Task: estimate the r²SCAN result for interstitial Ga near the interface of amorphous SiO2 on amorphous InGaZnO4 (model 2) (0.9 Å into the amorphous InGaZnO4 from interface 2, bonded to 5 O at charge +3, bonded to 3 O + 1 Si at charge +1) (remark: one site in one model; one charge is only metastable; the glass itself may hold the carrier; includes a wider rearrangement of the stack; not converged with the cell's size; an unsure charge correction; the same calculation in HSE06 missed its lab check).
Answer: +3/+1 CTL referenced to the VBM of amorphous InGaZnO4 2.05 eV

Q: What does HISS give for O_i near the a-Al2O3/a-InGaZnO4 interface (1.5 Å into the amorphous InGaZnO4 from interface 2, bonded to 1 In + 2 O at charge +2, bonded to 1 Al + 1 Ga + 1 In + 1 Zn at charge -2) (remark: one site in one model; a metastable level in HSE06; the same calculation in HSE06 missed its lab check)?
A: The +1/0 CTL referenced to the VBM of amorphous InGaZnO4 is 2.17 eV.

Q: What does HSE06 give for substitutional W on an Ga site with added H near the amorphous HfO2/amorphous InGaZnO4 interface (1.4 Å deep in a-InGaZnO4, measured from interface 1) (remark: one site in one model; a metastable level; the glass itself may hold the carrier; includes a wider rearrangement of the stack; not checked against measurements)?
A: The +3/+2 CTL referenced to the VBM of amorphous InGaZnO4 is 2.54 eV.